Simulation summary

trigonal ordered In0.75Ga0.25Se0.75S0.25 (space group P3m1, no. 156), (0001) plane strained biaxially by -0.8%; PBE+D3(BJ); hole effective mass (harmonic mean over directions): 0.188 m₀; strain energy: 1.178 meV per atom; average in-plane stress (tensile positive): -0.727 GPa
trigonal Ag2InScO4 (space group P-3m1, no. 164); PBE (remark: doubtful); hole effective mass (harmonic mean over directions): 0.715 m₀
GeBi2Te4, two-dimensional structure, +1% uniaxial strain along the shortest lattice vector; r²SCAN; hole effective mass (harmonic mean over directions): 0.506 m₀; strain energy: 0.500 meV per atom; uniaxial stress (tension positive): 0.774 N/m
cubic ordered KI0.75Cl0.25 (space group Pm-3m, no. 221); PBE; hole effective mass (harmonic mean over directions): 1.176 m₀; arithmetic mean of the Voigt and Reuss shear moduli: 6.30 GPa; modulus of elasticity (Hill average): 16.03 GPa; elastic stiffness constant C11: 26.85 GPa; elastic stiffness constant C12: 4.21 GPa
tetragonal ordered Ba0.5Sr0.5TiO3 (space group P4/mmm, no. 123); GLLB-SC (remark: doubtful); hole effective mass (harmonic mean over directions): 1.391 m₀
monoclinic ordered Sn0.5Ge0.5Se0.25S0.5Te0.25 (space group Pm, no. 6); rev-vdW-DF2; hole effective mass (harmonic mean over directions): 0.426 m₀
monoclinic NaCrO2 (space group C2/m, no. 12), (001) plane strained biaxially by -4.5%; PBEsol; hole effective mass (harmonic mean over directions): 2.156 m₀; largest atomic spin magnetic moment: 2.572 μB; strain energy: 40.87 meV per atom; average in-plane stress (tensile positive): -14.93 GPa
rhombohedral ordered In0.4Ga0.4Al0.2P (space group R3m, no. 160), (0001) plane strained biaxially by -3.6%; PBEsol; hole effective mass (harmonic mean over directions): 0.268 m₀; strain energy: 31.45 meV per atom; average in-plane stress (tensile positive): -6.527 GPa
antifluorite Na2O, sheared by +1.5% between the [001] and [110] axes; LDA (remark: doubtful); hole effective mass (harmonic mean over directions): 1.503 m₀
monoclinic ordered In0.75Ga0.25Te0.25Se0.75 (space group Pm, no. 6), (001) plane strained biaxially by -0.75%; PBEsol+D3; hole effective mass (harmonic mean over directions): 0.154 m₀
AgSbBr4, sheet; AM05 (remark: doubtful); hole effective mass (harmonic mean over directions): 1.149 m₀
orthorhombic YAlN2 (space group Pmmn, no. 59); mBJ; hole effective mass (harmonic mean over directions): 0.511 m₀
trigonal ordered Ba0.5Sr0.5Mg2Bi2 (space group P-3m1, no. 164), -1.2% strain applied along the [1-100] axis; PBE; hole effective mass (harmonic mean over directions): 0.084 m₀; strain energy: 0.795 meV per atom; uniaxial stress (+ tensile, − compressive): -0.615 GPa
TiSi2O6 (space group C2), -1.2% uniaxial strain along [010]; PBEsol (remark: doubtful); hole effective mass (harmonic mean over directions): 3.106 m₀
monoclinic SrC2, uniaxial [001] strain of -3%, laterally clamped; rSCAN (remark: doubtful); hole effective mass (harmonic mean over directions): 3.036 m₀
InS (space group C2/m); PBE+D3(BJ); hole effective mass (harmonic mean over directions): 0.317 m₀
Mg3Hg3Se5S (space group Cm), +0.5% biaxial strain in the (001) plane; PBE; hole effective mass (harmonic mean over directions): 0.140 m₀; strain energy: 0.346 meV per atom; average in-plane stress (tensile positive): 0.410 GPa
trigonal ordered ZnS0.5Se0.5 (space group P3m1, no. 156); PBEsol; hole effective mass (harmonic mean over directions): 0.337 m₀
2H-Si, (0001) plane strained biaxially by +3%; optB86b-vdW; hole effective mass (harmonic mean over directions): 0.245 m₀; strain energy: 24.04 meV per atom; average in-plane stress (tensile positive): 6.026 GPa [observed: unstrained Si (phase not stated): hole mass = 0.16 m_e (smallest effective mass)]
AlN (space group Fm-3m), at 3 GPa; PBE; hole effective mass (harmonic mean over directions): 0.652 m₀
orthorhombic Cd2ZnTe3 (space group Imm2, no. 44), (010) plane strained biaxially by -2%; PBEsol; hole effective mass (harmonic mean over directions): 0.163 m₀; strain energy: 6.307 meV per atom; average in-plane stress (tensile positive): -1.487 GPa
trigonal Zn6S3SeTe2 (space group P3m1, no. 156); LDA; hole effective mass (harmonic mean over directions): 0.251 m₀
tetragonal CrO (space group P42/mmc, no. 131); r²SCAN (remark: doubtful); hole effective mass (harmonic mean over directions): 3.989 m₀
cubic Zn6MnO8 (space group Fm-3m, no. 225); PBE; hole effective mass (harmonic mean over directions): 0.928 m₀; largest atomic spin magnetic moment: 2.802 μB